Calculated properties

According to DFT (r2SCAN), Sr$_{2}$Zn(SeO$_{3}$)$_{3}$ [P$\bar{1}$] has an E$_{form}$ of -1.77 eV/atom.
According to r2SCAN+rVV10, LiNpCl$_{6}$ [C2/m] has an E$_{form}$ of -1.91 eV/atom.
At the DFT (r2SCAN) level, BaPd$_{3}$Ge [Imma] shows an E$_{form}$ of -0.65 eV/atom.
At the DFT (r2SCAN) level, MoPdAu [I4mm] shows an E$_{form}$ of 0.04 eV/atom.
According to r2SCAN+U, Li$_{2}$Fe$_{3}$PtO$_{8}$ [R$\bar{3}$m] has an E$_{form}$ of -1.56 eV/atom.
According to DFT (r2SCAN), La$_{6}$CoRh$_{2}$Pd [R3] has an E$_{form}$ of -0.47 eV/atom.
According to r2SCAN+rVV10, C$_{13}$H$_{14}$BrNO$_{3}$ [C2] has an E$_{form}$ of -0.22 eV/atom.
According to DFT (r2SCAN), Zr$_{3}$GeC$_{2}$ [P6$_{3}$/mmc] has an E$_{form}$ of -0.97 eV/atom.
At the r2SCAN+rVV10 level, C6H16I2N2Pd [C2/c] shows an E$_{form}$ of -0.18 eV/atom.
At the DFT (r2SCAN) level, CaZn$_{2}$(OH)$_{6}$·2H$_{2}$O [P2$_{1}$/c] shows an E$_{form}$ of -1.40 eV/atom.
At the DFT (r2SCAN) level, HfFe$_{3}$Si$_{2}$ [C2/m] shows an E$_{form}$ of -0.41 eV/atom.
According to r2SCAN+rVV10, RbK2TeF [P4/mmm] has an E$_{form}$ of -1.95 eV/atom.
At the DFT (r2SCAN) level, Y$_{2}$Cu$_{4}$P$_{5}$ [I4/mmm] shows an E$_{form}$ of -0.74 eV/atom.
According to r2SCAN+rVV10, beryllium selenide [P$\bar{3}$m1] has an E$_{form}$ of -0.83 eV/atom.
According to DFT (r2SCAN), CaYMgZn [P4mm] has an E$_{form}$ of -0.20 eV/atom.
According to r2SCAN+rVV10, HgSnI2 [R3m] has an E$_{form}$ of -0.30 eV/atom.
According to DFT (r2SCAN), Ti$_{2}$CuZn$_{6}$ [Cmmm] has an E$_{form}$ of -0.13 eV/atom.
According to DFT (r2SCAN), CaPb$_{2}$UO$_{6}$ [P2$_{1}$/c] has an E$_{form}$ of -2.52 eV/atom.
According to DFT (r2SCAN), Zr$_{3}$Ni$_{2}$Ru [P4/mmm] has an E$_{form}$ of -0.44 eV/atom.
At the DFT (r2SCAN) level, La$_{3}$Au$_{8}$Ge$_{3}$ [C2/m] shows an E$_{form}$ of -0.66 eV/atom.
According to r2SCAN+rVV10, CsNaAl$_{2}$Cl$_{8}$ [R$\bar{3}$] has an E$_{form}$ of -2.07 eV/atom.
At the DFT (r2SCAN) level, CuAgAl [C2/m] shows an E$_{form}$ of -0.08 eV/atom.
At the DFT (r2SCAN) level, HfZrZn2 [P4/mmm] shows an E$_{form}$ of -0.28 eV/atom.
According to r2SCAN+rVV10, Cs$_{2}$TiIBr$_{5}$ [I4mm] has an E$_{form}$ of -1.69 eV/atom.
According to DFT (r2SCAN), YTi$_{3}$ [P6$_{3}$/mmc] has an E$_{form}$ of 0.20 eV/atom.
At the r2SCAN+U level, Gd2CuPo2O6(SO4)2 [P-1] shows an E$_{form}$ of -2.04 eV/atom.
According to r2SCAN+rVV10, FrV$_{5}$Te$_{8}$ [C2/m] has an E$_{form}$ of -0.66 eV/atom.
At the r2SCAN+rVV10 level, MnFeSb$_{6}$ [C2/m] shows an E$_{form}$ of -0.02 eV/atom.
At the DFT (r2SCAN) level, CdAs [Pbca] shows an E$_{form}$ of -0.16 eV/atom.
At the DFT (r2SCAN) level, TaMoFe$_{4}$ [P$\bar{3}$m1] shows an E$_{form}$ of 0.02 eV/atom.
At the DFT (r2SCAN) level, Mg$_{4}$Co$_{7}$As$_{6}$ [Im$\bar{3}$m] shows an E$_{form}$ of -0.32 eV/atom.
At the r2SCAN+rVV10 level, CaLa5Bi6 [C2/m] shows an E$_{form}$ of -1.21 eV/atom.